DFT results

DFT (PBEsol) run on TbOF (P4/nmm) finished: density = 9.172 g/cm3, mean NN distance = 2.291 angstrom, a-axis lattice constant = 3.394 angstrom, lattice constant c = 6.097 angstrom, mean O-site bond distance (CN = 13) = 2.691 angstrom [expt.: TbOF (phase not stated): density 7.89 g/cm³]
DFT (PBEsol) run on BaLa2Fe (R-3m) finished: density = 5.756 g/cm3, mean NN distance = 3.042 angstrom, a-axis lattice constant = 4.014 angstrom, lattice constant c = 29.20 angstrom, mean Fe-site bond distance (CN = 6) = 2.718 angstrom
r2SCAN meta-GGA run on HfRh3B (Pm-3m) finished: density = 12.03 g/cm3, mean NN distance = 2.218 angstrom, a-axis lattice constant = 4.096 angstrom, mean Hf-site bond distance (CN = 12) = 2.896 angstrom
rev-vdW-DF2 run on TaTi3Se6Te2 (P-6m2) finished: density = 6.324 g/cm3, mean NN distance = 2.637 angstrom, a-axis lattice constant = 3.536 angstrom, lattice constant c = 25.55 angstrom, mean Ti-site bond distance (CN = 6) = 2.589 angstrom
r2SCAN meta-GGA run on CuTi4Al5 (P4/mmm) finished: density = 4.197 g/cm3, mean NN distance = 2.745 angstrom, a-axis lattice constant = 2.831 angstrom, lattice constant c = 19.25 angstrom, mean Cu-site bond distance (CN = 12) = 2.654 angstrom
DFT (PBEsol) run on Pd4Ag3Sn2 (C2/m) finished: density = 11.10 g/cm3, mean NN distance = 2.738 angstrom, a-axis lattice constant = 8.395 angstrom, unit cell dimension b = 4.193 angstrom, lattice constant c = 8.516 angstrom, angle between the a and c axes of the conventional cell = 100.1 °
DFT (PBEsol) run on rock-salt ZrS (Fm-3m) finished: density = 5.932 g/cm3, mean NN distance = 2.584 angstrom, a-axis lattice constant = 5.168 angstrom, shortest Zr–X distance (X any atom) = 2.584 angstrom [expt.: a = 5.25 Å (cF8)]
r2SCAN meta-GGA run on KLaZrSnO6 (P-42c) finished: density = 5.912 g/cm3, mean NN distance = 2.178 angstrom, a-axis lattice constant = 5.708 angstrom, lattice constant c = 8.344 angstrom
HSE06+D3 run on C12H12Se4 (C2/m), pressurized to 4.5 GPa finished: density = 2.863 g/cm3, mean NN distance = 1.241 angstrom, average first-shell bond length around the Se site = 1.847 angstrom
HSE06 hybrid DFT run on Be2CuScTe4 (Ama2) finished: density = 4.992 g/cm3, mean NN distance = 2.497 angstrom, a-axis lattice constant = 8.525 angstrom, unit cell dimension b = 8.532 angstrom, lattice constant c = 11.65 angstrom
HSE06 hybrid DFT run on MgTiO3 (R-3), R-3 order with 62% unlike pairs finished: density = 3.840 g/cm3, mean NN distance = 1.875 angstrom, a-axis lattice constant = 5.092 angstrom, lattice constant c = 27.77 angstrom [expt.: MgTiO3 (hexagonal, R-3): density 3.85 g/cm³ (298 K)]
r2SCAN meta-GGA run on ordered Zn2PdGa0.5Al0.5 (P-6m2) finished: density = 7.689 g/cm3, mean NN distance = 2.524 angstrom, a-axis lattice constant = 4.234 angstrom, lattice constant c = 7.944 angstrom, mean Zn-site bond distance (CN = 11) = 2.760 angstrom
r2SCAN meta-GGA run on ordered Nb0.5Ta0.5VC2 (C2/m) finished: density = 8.695 g/cm3, mean NN distance = 2.143 angstrom, a-axis lattice constant = 10.07 angstrom, unit cell dimension b = 3.071 angstrom, lattice constant c = 5.318 angstrom, angle between the a and c axes of the conventional cell = 100.1 °
r2SCAN meta-GGA run on La5SeP4 (R-3m) finished: density = 5.310 g/cm3, mean NN distance = 2.997 angstrom, a-axis lattice constant = 4.293 angstrom, lattice constant c = 52.74 angstrom, mean La-site bond distance (CN = 6) = 3.040 angstrom
DFT (PBEsol) run on ordered MgAuAs0.5Sb0.5 (P3m1) finished: density = 8.558 g/cm3, mean NN distance = 2.704 angstrom, a-axis lattice constant = 4.386 angstrom, mean Mg-site bond distance (CN = 14) = 3.256 angstrom
r2SCAN meta-GGA run on CaNiPH (P63mc) finished: density = 3.654 g/cm3, mean NN distance = 1.925 angstrom, a-axis lattice constant = 3.760 angstrom, lattice constant c = 9.708 angstrom, average first-shell bond length around the Ni site = 1.572 angstrom
HSE06 hybrid DFT run on LaTaO4 (lanthanum orthotantalate) (I41/amd) finished: density = 6.439 g/cm3, mean NN distance = 1.947 angstrom, a-axis lattice constant = 7.587 angstrom, lattice constant c = 6.879 angstrom, mean Ta-site bond distance (CN = 4) = 1.848 angstrom
DFT (PBEsol) run on LiBiO3 (lithium bismuthate) (R3c) finished: density = 7.531 g/cm3, mean NN distance = 2.027 angstrom, a-axis lattice constant = 5.324 angstrom, lattice constant c = 14.23 angstrom, mean Bi-site bond distance (CN = 6) = 2.126 angstrom
DFT (PBEsol) run on CsLaCdSe3 (Cmcm) finished: density = 5.218 g/cm3, mean NN distance = 2.850 angstrom, a-axis lattice constant = 4.397 angstrom, unit cell dimension b = 15.76 angstrom, lattice constant c = 11.41 angstrom, mean La-site bond distance (CN = 6) = 3.006 angstrom
r2SCAN meta-GGA run on ZrPo (P63/mmc) finished: density = 9.402 g/cm3, mean NN distance = 3.047 angstrom, a-axis lattice constant = 3.812 angstrom, lattice constant c = 8.428 angstrom, mean Zr-site bond distance (CN = 6) = 3.047 angstrom [expt.: a = 4.031, c = 6.907 Å (NiAs type, 298 K)]
DFT (PBEsol) run on Pt2CuZn (Cmmm) finished: density = 15.85 g/cm3, mean NN distance = 2.631 angstrom, a-axis lattice constant = 5.596 angstrom, unit cell dimension b = 6.912 angstrom, lattice constant c = 2.812 angstrom, shortest Pt–X distance (X any atom) = 2.631 angstrom
HSE06 hybrid DFT run on Li2HgBr4 (Ama2) finished: density = 4.195 g/cm3, mean NN distance = 2.518 angstrom, a-axis lattice constant = 8.494 angstrom, unit cell dimension b = 8.524 angstrom, lattice constant c = 11.68 angstrom
DFT (PBEsol) run on CrAg5 (Cmmm) finished: density = 9.924 g/cm3, mean NN distance = 2.841 angstrom, a-axis lattice constant = 4.056 angstrom, unit cell dimension b = 12.10 angstrom, lattice constant c = 4.031 angstrom, mean Ag-site bond distance (CN = 12) = 2.859 angstrom
DFT (PBEsol) run on Co3FeNi2 (P3m1) finished: density = 9.225 g/cm3, mean NN distance = 2.442 angstrom, a-axis lattice constant = 2.454 angstrom, lattice constant c = 12.08 angstrom, mean Fe-site bond distance (CN = 12) = 2.472 angstrom
r2SCAN meta-GGA run on La5SbBi4 (I4/m) finished: density = 7.508 g/cm3, mean NN distance = 3.304 angstrom, a-axis lattice constant = 10.49 angstrom, lattice constant c = 6.637 angstrom, mean La-site bond distance (CN = 6) = 3.319 angstrom
DFT (PBEsol) run on PuPd3C (Pm-3m) finished: density = 12.36 g/cm3, mean NN distance = 2.306 angstrom, a-axis lattice constant = 4.260 angstrom, mean Pd-site bond distance (CN = 2) = 2.130 angstrom
r2SCAN meta-GGA run on Al4AsSb3 (R3m) finished: density = 4.087 g/cm3, mean NN distance = 2.592 angstrom, a-axis lattice constant = 4.285 angstrom, lattice constant c = 42.03 angstrom, mean As-site bond distance (CN = 4) = 2.548 angstrom
r2SCAN meta-GGA run on CrPt4CoP (P4/mmm) finished: density = 14.98 g/cm3, mean NN distance = 2.524 angstrom, a-axis lattice constant = 3.883 angstrom, lattice constant c = 6.781 angstrom, mean Co-site bond distance (CN = 12) = 2.727 angstrom
r2SCAN meta-GGA run on Mn3Ag2 (I4/mmm) finished: density = 7.774 g/cm3, mean NN distance = 2.810 angstrom, a-axis lattice constant = 2.819 angstrom, lattice constant c = 20.46 angstrom, mean Mn-site bond distance (CN = 8) = 2.809 angstrom
r2SCAN meta-GGA run on TaPtNi2 (P4/mmm) finished: density = 15.37 g/cm3, mean NN distance = 2.632 angstrom, a-axis lattice constant = 3.857 angstrom, lattice constant c = 3.582 angstrom, mean Pt-site bond distance (CN = 12) = 2.664 angstrom
r2SCAN meta-GGA run on Pb2H3Cl (P-3m1) finished: density = 7.396 g/cm3, mean NN distance = 2.407 angstrom, a-axis lattice constant = 4.118 angstrom, lattice constant c = 6.925 angstrom, mean Cl-site bond distance (CN = 14) = 3.378 angstrom
r2SCAN meta-GGA run on AuSbSe (C2/m) finished: density = 8.500 g/cm3, mean NN distance = 2.614 angstrom, a-axis lattice constant = 11.79 angstrom, unit cell dimension b = 4.020 angstrom, lattice constant c = 6.761 angstrom, angle between the a and c axes of the conventional cell = 104.1 °